{"formula": "Nb-Ru-Rh-Zn compound NbRuRhZn", "sg": "F-43m, #216", "xc": "DFT (r2SCAN)", "reflectivity at 450 nm [%]": 59, "reflectivity at 550 nm [%]": 53, "reflectivity at 633 nm [%]": 55, "reflectivity at 650 nm [%]": 55}
{"formula": "Pd2RuTe2 (palladium ruthenium telluride)", "sg": "Ibam, #72", "xc": "DFT (r2SCAN)", "reflectivity at 450 nm [%]": 54, "reflectivity at 550 nm [%]": 55, "reflectivity at 633 nm [%]": 56, "reflectivity at 650 nm [%]": 55}
{"formula": "HfRuRh2B (hafnium ruthenium rhodium boride)", "sg": "P4/mmm, #123", "xc": "DFT (r2SCAN)", "reflectivity at 450 nm [%]": 50, "reflectivity at 550 nm [%]": 44, "reflectivity at 633 nm [%]": 49, "reflectivity at 650 nm [%]": 50}
{"formula": "Pt-Cu-Al compound Pt4Cu3Al", "sg": "I4/mmm, #139", "xc": "DFT (r2SCAN)", "reflectivity at 450 nm [%]": 55, "reflectivity at 550 nm [%]": 57, "reflectivity at 633 nm [%]": 58, "reflectivity at 650 nm [%]": 58}
{"formula": "Cu-Ag-In compound CuAgIn2", "sg": "Imm2, #44", "xc": "DFT (r2SCAN)", "reflectivity at 450 nm [%]": 76, "reflectivity at 550 nm [%]": 72, "reflectivity at 633 nm [%]": 71, "reflectivity at 650 nm [%]": 71}
{"formula": "CaPd4SnP2 (calcium palladium tin phosphide)", "sg": "P4/mmm, #123", "xc": "DFT (r2SCAN)", "reflectivity at 450 nm [%]": 32, "reflectivity at 550 nm [%]": 48, "reflectivity at 633 nm [%]": 56, "reflectivity at 650 nm [%]": 57}
{"formula": "Ca-Rh-In compound Ca2Rh3In", "sg": "R-3m, #166", "xc": "DFT (r2SCAN)", "reflectivity at 450 nm [%]": 54, "reflectivity at 550 nm [%]": 66, "reflectivity at 633 nm [%]": 65, "reflectivity at 650 nm [%]": 65}
{"formula": "La2AgSb (lanthanum silver antimonide)", "sg": "P4/mmm, #123", "xc": "r²SCAN+rVV10", "reflectivity at 450 nm [%]": 42, "reflectivity at 550 nm [%]": 43, "reflectivity at 633 nm [%]": 43, "reflectivity at 650 nm [%]": 44}
{"formula": "Pd-Mn-Al compound Pd2MnAl", "sg": "P4/mmm, #123", "xc": "DFT (r2SCAN)", "reflectivity at 450 nm [%]": 51, "reflectivity at 550 nm [%]": 47, "reflectivity at 633 nm [%]": 48, "reflectivity at 650 nm [%]": 51}
{"formula": "Ba-Al-Sn compound Ba3Al2Sn4", "sg": "C2/m, #12", "xc": "DFT (r2SCAN)", "reflectivity at 450 nm [%]": 54, "reflectivity at 550 nm [%]": 51, "reflectivity at 633 nm [%]": 49, "reflectivity at 650 nm [%]": 48}
{"formula": "La-Pd-Au-Sn compound La2Pd3AuSn2", "sg": "P3m1, #156", "xc": "DFT (r2SCAN)", "reflectivity at 450 nm [%]": 35, "reflectivity at 550 nm [%]": 38, "reflectivity at 633 nm [%]": 36, "reflectivity at 650 nm [%]": 38}
{"formula": "Zr3GeC2", "sg": "P6_3/mmc, #194", "xc": "DFT (r2SCAN)", "reflectivity at 450 nm [%]": 44, "reflectivity at 550 nm [%]": 53, "reflectivity at 633 nm [%]": 55, "reflectivity at 650 nm [%]": 55}